According to RPBE, Mg-doped Σ9 (114)[1-10] symmetric tilt grain boundary in bcc W (1 solute atom per 0.85 nm²) (remark: the same calculation in r2SCAN missed its lab check) has a segregation energy from a substitutional site in bulk W (negative if bound) (most stable site) of -1.29 eV.